Computed values

According to PBEsol ΔSCF on r2SCAN+rVV10 geometries, an I atom (bonded to Hf; one of 2 alike) of intact adsorbed HfI4 on bare CoSi2(111), ending in a Si-Co-Si trilayer (coverage 0.91 per nm²) (remark: not checked against measurements; at best metastable, as a reacted form is lower) has an I 3d5/2 BE shift (after adding the work function of the surface without adsorbates, reference: I attached to Hf in HfI4 vapor) of -1.73 eV.